DFT results

formula  space group  case  method  result
ZrCuAg  P4/nmm  on the lattice of ZrPdAg  vdW-DF  density of states within about 0.2 eV of the Fermi level 0.520 states/eV per atom
Au4Al3  Immm  on the lattice of Pd4Al3  GGA-PBEsol  density of states within about 0.2 eV of the Fermi level 0.178 states/eV per atom
Ba2Co2OSe2F2  I4/mmm  -  r²SCAN+SOC  density of states within about 0.2 eV of the Fermi level 0.217 states/eV per atom; largest spin moment on one atom 2.542 μB; largest orbital moment on one atom, in size 0.070 μB
Pd2Al  Cmc21  on the lattice of Au2Al  r²SCAN-L  density of states within about 0.2 eV of the Fermi level 0.369 states/eV per atom
Pd4Se  P-421c  -2% biaxial strain in the (001) plane  r²SCAN+SOC  density of states within about 0.2 eV of the Fermi level 0.458 states/eV per atom; energy relative to the unstrained cell 5.215 meV/atom; mean in-plane stress, positive in tension -2.464 GPa
zirconium monotelluride  P-6m2  +1.5% uniaxial deformation along [11-20], cell otherwise fixed  HSE  density of states within about 0.2 eV of the Fermi level 0.099 states/eV per atom; energy relative to the unstrained cell 2.331 meV/atom; uniaxial stress, positive in tension 2.065 GPa
Si5C  P3m1  at 4 GPa  GGA-PBEsol  density of states within about 0.2 eV of the Fermi level 0.159 states/eV per atom
MoAl2  P4/mmm  -  GGA-PBEsol  density of states within about 0.2 eV of the Fermi level 0.492 states/eV per atom; mean Fermi velocity 4.279 10⁵ m/s; Drude plasma energy (mean over directions) 3.860 eV; Drude plasma energy (in the basal plane) 3.963 eV; Drude plasma energy (along c) 3.646 eV; resistivity times mean free path, ρλ (mean over directions) 15.44 10⁻¹⁶ Ω m²
Hf2Sn  Cmmm  under biaxial strain of +2% in the (100) plane  r²SCAN-L  density of states within about 0.2 eV of the Fermi level 0.718 states/eV per atom
Zr4AsC2S  P-6m2  at the lattice parameters of Zr4AsN2S  HSE  density of states within about 0.2 eV of the Fermi level 0.327 states/eV per atom
CaLa2Cu  R-3m  -  BLYP  density of states within about 0.2 eV of the Fermi level 1.452 states/eV per atom; mean Fermi velocity 2.016 10⁵ m/s
MgAg4Sn  F-43m  on the lattice of MgCu4Sn  HSE  density of states within about 0.2 eV of the Fermi level 0.107 states/eV per atom
Ca2AuGa  Fm-3m  -  GGA-PBEsol  density of states within about 0.2 eV of the Fermi level 0.534 states/eV per atom; mean Fermi velocity 7.796 10⁵ m/s; shear modulus (Hill average) 23.94 GPa; Young's modulus (Hill average) 61.96 GPa; elastic constant C11 66.08 GPa; elastic constant C12 42.15 GPa
Ti4W  R-3m  -  r²SCAN  density of states within about 0.2 eV of the Fermi level 1.175 states/eV per atom
niobium monocarbide  Pm-3m  -  HSE  density of states within about 0.2 eV of the Fermi level 0.792 states/eV per atom
YAsTe  P4/nmm  -  HSE  density of states within about 0.2 eV of the Fermi level 0.259 states/eV per atom
HfCuZn6  P4/mmm  -  TASK  density of states within about 0.2 eV of the Fermi level 0.253 states/eV per atom
Ti3MnFe2  P4/mmm  -  r²SCAN+SOC  density of states within about 0.2 eV of the Fermi level 0.397 states/eV per atom; largest spin moment on one atom 1.422 μB; largest orbital moment on one atom, in size 0.012 μB
MoCu5  Cmmm  at the lattice parameters of MoNi5  r²SCAN-L  density of states within about 0.2 eV of the Fermi level 0.920 states/eV per atom
HfPdAgAl  F-43m  under 10 GPa  r²SCAN  density of states within about 0.2 eV of the Fermi level 0.348 states/eV per atom; mean Fermi velocity 5.567 10⁵ m/s
TaNbP2  Pmm2  under biaxial strain of -1.5% in the (010) plane  r²SCAN  density of states within about 0.2 eV of the Fermi level 0.097 states/eV per atom; energy relative to the unstrained cell 7.781 meV/atom; mean in-plane stress, positive in tension -5.294 GPa
Ta2MnVPt4  Cmmm  -  r²SCAN  density of states within about 0.2 eV of the Fermi level 0.667 states/eV per atom; spin polarisation near the Fermi level -14.47 %; largest spin moment on one atom 3.508 μB
ScPtLi2  P4/mmm  under 10 GPa  r²SCAN  density of states within about 0.2 eV of the Fermi level 0.512 states/eV per atom; mean Fermi velocity 4.571 10⁵ m/s
MgPtCuGa  F-43m  -  GGA-PBEsol  density of states within about 0.2 eV of the Fermi level 0.299 states/eV per atom; mean Fermi velocity 10.65 10⁵ m/s; shear modulus (Hill average) 28.54 GPa; Young's modulus (Hill average) 79.98 GPa; elastic constant C11 142.1 GPa; elastic constant C12 131.1 GPa